LC-ωPBE-D3(BJ)/SMD//B3LYP-D4 gives the aqueous cleavage of the Si-N bond of Si(NHSiH3)2(OH)-NHSiH3 (a cluster model of silicon nitride) by water (helped by NH4⁺) (3 further explicit waters, etchant at 1 mol/L, associative path) (remark: this method missed its lab check; ωB97M-V's Si-N barriers are far below those from measured etch rates) a Gibbs energy barrier at 25 °C (largest rise from the reactants or any minimum reached first) of 88.7 kJ/mol and a log10 of the Eyring rate per bond in s⁻¹ (25 °C, 1 mol/L of etchant) of -2.7.

harmonic transition-state theory on optB88-vdW//rev-vdW-DF2 gives the CH₃C(O)O + O → CH₂C(O)O + OH reaction with all species adsorbed on Ru(101̄5) (remark: the same calculation in rev-vdW-DF2 missed its lab check on barriers; the barrier may be too low, as DFT didn't follow the whole path) a log10 of the forward rate constant in s⁻¹ (200 °C, per site at unit coverages) of -6.6, a log10 of the forward rate constant in s⁻¹ (300 °C, per site at unit coverages) of -3.5, a log10 of the forward rate constant in s⁻¹ (400 °C, per site at unit coverages) of -1.2 and a log10 of the backward rate constant in s⁻¹ (300 °C, per site at unit coverages) of 2.9.

r2SCAN on r2SCAN+rVV10 geometries predicts that an F atom (bonded to P) of intact adsorbed PF5 on hydroxylated α-Al2O3(0001), with 15.3 bridging OH per nm² (coverage 0.73 per nm²) (remark: at best metastable, as a reacted form is lower; a bond of the surface opens) has a Bader charge of F (ground state) of -0.79 e, a Bader charge of F (with the core hole, counting its charge) of 0.01 e and an adsorbate's gain of Bader electrons with the core hole (which overstates the charge transfer) of 0.11.

r2SCAN gives H_O in a-InGaO (In:Ga = 2:1) (Fermi level at the conduction band minimum, against ½O2 and ½H2) (remark: a learned potential made the glass; not checked against measurements) a standard deviation over sites of the formation energy (charge +1) of 0.33 eV.